We ran PBEsol ΔSCF on r2SCAN+rVV10 geometries on an N atom (in C6H18HfN3; bonded to 2 C and Hf, and to Ti of the surface; one of 2 alike) of reacted Hf(NMe2)4 (split into C6H18HfN3 (on O and Ti) and C2H6N (on Ti)) on bare (110) surface of rutile TiO$_2$ (at a coverage of 0.87/nm²) (remark: its lab check passed, but had no case like this; other products may be lower) and found that its core-level N 1s binding energy (from the vacuum level of the adsorbate-free surface, calibrated to one measured line) is 404.00 eV.
We ran RPBE on Cl at the Σ9 (114)[1$\bar{1}$0] symmetric tilt grain boundary in bcc W (solute coverage 1.17 atoms/nm²) (remark: the same calculation in r2SCAN missed its lab check) and found that its segregation energy from its most stable site in bulk W (negative if bound) (most stable site) is -2.73 eV.
We ran ωB97M-V//r2SCAN+rVV10 on the reaction Ga* + 3 F* + 2 HBr(g) → Ga vacancy + GaFBr2(g) + 2 HF(g) at a top Ga atom (originally bonded to 6 F) on sixfold-coordinated site on GaF$_3$(01$\bar{1}$2) (2.01 nm² surface cell) (remark: r2SCAN+rVV10 missed its lab check on which materials etch) and found that its overall reaction energy per atom removed is 3.29 eV.
We ran r2SCAN with HSE06 band edges on Sr-site Ba in Aurivillius-phase SrBi$_2$Ta$_2$O$_9$ [Cmc2$_1$, No. 36] (chemical potentials referenced to the elemental phases) (remark: not checked against measurements) and found that its formation energy with Fermi level in mid gap is 0.50 eV and its most stable charge with Fermi level in mid gap is 0.00 e.
When Ga-site W in monoclinic Ga$_2$O$_3$ (charge 0, spin 3/2, on the Ga site with 6 O at a mean 2.00 Å, about Cs symmetry, nucleus: Ga with 4 O at 1.83 to 1.86 Å, 3.36 Å from the atom with the most spin, mean of 2 alike) is calculated with PBEsol on HSE06 geometries (remark: the isotropic part lacks core polarization), the isotropic ⁶⁹Ga hyperfine coupling a is 48.5 MHz and the axial ⁶⁹Ga hyperfine coupling b (A∥ = a + 2b) is 0.95 MHz.
When InAs:Cl (F-43m, [Cl] = 1.1×10²¹ cm⁻³, 6.25% of the As sublattice) (periodic array of neutral dopants, at the undoped r2SCAN+rVV10 lattice, site symmetry mm2, no spin-orbit coupling) is calculated with TASK on r2SCAN geometries (remark: not checked against measurements; the host is distorted throughout the cell), the shift of the valence band edge on doping (aligned at the host's cores) is -0.120 eV, the spectral weight kept by the valence band edge is 79 % and the share of the valence band edge on Cl is 1.1 %.
We ran HSE06 on Si on Hf's site next to Sn on Hf's site in monoclinic HfO2 [P21/c] (charge -1, spin 1/2, about C1 symmetry) (remark: this charge is never the stable one) and found that its net spin on all the Hf atoms is 0.05 electrons, its net spin on all the O atoms is 0.53 electrons, its net spin on all the Si atoms is 0.01 electrons and its net spin on all the Sn atoms is 0.42 electrons.
When the etch step *Al + *OH + HCl(g) + H2O(g) → *Al-Cl + H2O(g) + H2O(g) (HCl turning OH into H2O, with H2O as the proton's relay) on hydroxylated α-Al$_2$O$_3$(1$\bar{1}$02) with 4.1 terminal and 4.1 bridging OH per nm² (1.22 nm² surface cell) is calculated with HSE06-D3(BJ)//r2SCAN+rVV10 (remark: not checked against measurements; a better way to the gas may need less; the path is probably at a poor site), the desorption energy of both gaseous products is 2.15 eV.
When P diffusing interstitially in zirconium silicide ZrSi$_2$ [Cmcm, No. 63] (stable configuration: substitutional P on the Si sublattice plus the ejected Si atom) is calculated with RPBE on rescaled r2SCAN geometries (remark: not checked against measurements; a lower path may have been missed), the migration barrier for diffusion along [100] (without zero-point energy) is 0.94 eV and the migration barrier for diffusion along [100] (with zero-point energy from r2SCAN) is 0.93 eV.
When a C atom (bonded to 3 H and C; C-C 1.50 Å; one of 2 alike) of intact adsorbed (3-aminopropyl)triethoxysilane on pristine ruthenium (0001) substrate (at a coverage of 0.63/nm²) is calculated with r2SCAN ΔSCF on r2SCAN+rVV10 geometries (remark: its lab check passed, but had no case like this), the core-level C 1s binding energy (from the Fermi level, calibrated to one measured line) is 285.10 eV.
When As-site S neighboring a vacant Ga site in gallium arsenide GaAs (charge -1, spin 1/2, about Cs symmetry, nucleus: As with 3 Ga at 2.43 to 2.47 Å, with the most spin, mean of 2 alike) is calculated with HSE06 (remark: the isotropic part lacks core polarization; in a test radical the isotropic part was over 25% off the all-electron value), the isotropic ⁷⁵As hyperfine coupling a is 406 MHz and the axial ⁷⁵As hyperfine coupling b (A∥ = a + 2b) is 90.7 MHz.
When S-doped InAlP$_2$ (P4̅m2), 6.25% S_P, 1.4×10²¹ cm⁻³ (ordered-alloy model without spin-orbit coupling, periodic arrangement of neutral dopant atoms, undoped bulk r2SCAN cell dimensions) is calculated with HSE06 on r2SCAN geometries (remark: not checked against measurements), the band velocity relative to the undoped band's (corrected for the array's band folding, at the Fermi surface) is 1.04, the spectral weight kept by the unfolded band (at the Fermi surface) is 90 %, the share of the band on S (at the Fermi surface) is 4.6 % and the share of the band on the replaced atom before doping (at the Fermi surface) is 2.2 %.
When an O atom (bonded to 2 Si at 1.63 to 1.66 Å with an angle of 130°; 3.4 Å from the defect's centre; 0.8 Å into the amorphous SiO2 from the interface) at a Si dangling bond (backed by three Si) (charge 0; spin moment 1 μB; 0.8 Å into the Si0.75Ge0.25 from the interface) in a stack of SiO$_2$ on Si$_{0.75}$Ge$_{0.25}$(001) pseudomorphic to Si is calculated with HSE06 ΔSCF (remark: atoms' shifts narrowly missed their lab check; one small model of the interface; the alloy is an ordered stand-in; the mean of any spin-split line), the core-level O 1s binding-energy shift (relative to the same atom without the defect) is 0.00 eV.
When an ordered monolayer of the phosphonic acid C12H27O3P (R-PO(OH)2 → RPO3H* + ½ H2, R = dodecyl) on pristine (111) facet of Ni (surface density 3.21 molecules per nm², 1 in each cell) is calculated with BEEF-vdW on rev-vdW-DF2 geometries (remark: not checked against measurements; uncertain by about 0.2 μB), the change in the ferromagnetic slab's spin moment on coating is 0.3 μB per molecule.
We ran r2SCAN+rVV10 on a single Ta adatom on monolayer h-BN under 3% of biaxial tension (remark: this method missed its lab check on metal adatoms) and found that its adsorption energy from the free atom (negative if bound) is -1.014 eV.
We ran HSE06 on r2SCAN geometries on an O atom (bonded to 1 Ga and 2 Zn; 3.47 Å from the defect) at interstitial H (charge -1; as a hydroxyl; nearest metals Zn at 2.4 Å, Ga at 2.4 Å, Zn at 2.5 Å, Zn at 2.7 Å and Zn at 2.7 Å) in amorphous Ga-Zn oxide (Ga:Zn = 1:5) (remark: such values missed their lab check; a learned potential made the glass; metals trap two of the electrons, and in HSE06 such forms are almost never as stable as charge +1; includes a lasting rearrangement of the glass) and found that its quadrupole coupling C_Q of ¹⁷O is 3.46 MHz.